| crystal | symmetry | case | functional | result |
|---|---|---|---|---|
| Ta2Pd18In3Ga | #139 | - | DFT-r2SCAN | D(E) averaged from about 0.4 eV below to about 0.4 eV above EF 0.377 states/eV per atom; alloy formation enthalpy from the I4/mmm parent compounds TaPd9Ga2 and TaPd9In2 5.218 meV per atom |
| WPt6Cu | #123 | Pd at the Pt position (Pd_Pt) (next to 4 Cu and 8 Pt), 1/24 substitution | DFT-HSE06 | D(E) averaged from about 0.4 eV below to about 0.4 eV above EF 0.446 states/eV per atom |